Simulation summary

r²SCAN+rVV10 predicts that the reaction [C5H8N]* + Ru(tmm)(CO)3 → [C5H8N]Ru(tmm)(CO)2* + CO (Ru(tmm)(CO)3 = tricarbonyl(trimethylenemethane)ruthenium) at a full inhibitor layer of pentanenitrile (bound by BuCN → C5H8N* + ½ H2; 2.8 per nm²) on clean TiN(100) (1.78 nm² cell) has a transition-state Bader charge of the reacting N atom of -1.43 e, a transition-state Bader charge of the reacting Ru atom of 0.84 e and a transition-state Bader charge of the reacting C atom of 1.13 e.